Computed values

AlCd2AgTe4 (1 1 0) [I-42m, No. 121], AgAlTe2-terminated, with Te beneath, from the bulk band edges by HSE => ionization potential (IP) 5.70 eV
BiIn3S6 [P21/m], (10-1) surface, ending in S over In and S, from the bulk band edges by HSE => E_vac − E_CBM 4.12 eV
NaCuTiS3 [Pnma], N on S's site, site 4c at 0.09 0.25 0.57 by r2SCAN with HSE06 band edges => (0/−1) charge transition level above the VBM 0.07 eV, (0/−1) charge transition level below the CBM 0.89 eV
MgZn3S4 [I-42m], S on Zn's site, site 4d at 0 0.5 0.25, in the growth that favours it most by r2SCAN with HSE06 band edges (remark: further charges may be stable) => formation energy ΔE_f with the Fermi level at the center of the bandgap 2.28 eV
pyrope (Al2Mg3Si3O12), aluminum vacancy by r2SCAN with HSE06 band edges => PL FWHM (300 K, electron capture, initial charge -2) 0.86 eV
HgAg2SiTe4 (1 1 2) [I-42m, No. 121], terminated by 2 Te, with Te beneath, from the bulk band edges by HSE => E_vac − E_CBM 4.85 eV
DyNiBi [F-43m], C on Bi's site, in the growth that favours it most by r2SCAN with HSE06 band edges => formation energy at the VBM for charge state +1 3.45 eV, formation energy at the VBM for charge state 0 3.18 eV, formation energy at the VBM for charge state -1 3.19 eV
4H-SiC, pair made of a magnesium atom occupying a silicon lattice site and the silicon vacancy by HSE (remark: Mg_Si–v_Si(-4) may not be converged; Mg_Si–v_Si can rearrange into a lower defect; v_Si can rearrange into a lower defect) => binding energy E_b for Mg_Si′′ + V_Si′′ → (Mg_Si-V_Si)′′′′ (> 0 is attractive) -1.61 eV
CrCs2H4F10 (1 0 -1) [P21/c, No. 14], H-terminated, with F, F and F beneath by r2SCAN+U => surface relaxation Δz of the outer H atoms (relative to the slab center, outward positive) -0.94 Å
Er (10-10) [P63/mmc, No. 194], Er-terminated, with Er beneath by r²SCAN => surface formation energy 1.16 J m⁻²
β-Ga2O3 [C2/m], interstitial Cl by HSE => (+1/−1) charge transition level above the VBM 2.84 eV, (+1/−1) charge transition level below the CBM 1.37 eV
2H-VS2 (0001), S-terminated, with V beneath by r2SCAN+rVV10 => surface relaxation Δz of the outer S atoms (relative to the slab center, outward positive) 0.00 Å